Simulation summary

When P incorporated on the In sublattice in rhombohedral ZnInGaO4 [R3m] (ordered model, charge +2, no free-carrier scattering, 1e20 defects/cm³) is calculated with PBEsol (partly with r2SCAN force constants) + T-matrix and Boltzmann transport (remark: the same calculation in r2SCAN missed its lab check on dopants that give free carriers; the defect's scattering is probably a little low; the real, disordered material conducts heat much less well), the average rate of phonon scattering by defects at 0.5 THz is 0.031 ns⁻¹, the average rate of phonon scattering by defects at 1 THz is 0.52 ns⁻¹, the average rate of phonon scattering by defects at 1.5 THz is 3.0 ns⁻¹, the average rate of phonon scattering by defects at 2 THz is 11 ns⁻¹, the average rate of phonon scattering by defects at 3 THz is 77 ns⁻¹ and the average rate of phonon scattering by defects at 4 THz is 100 ns⁻¹.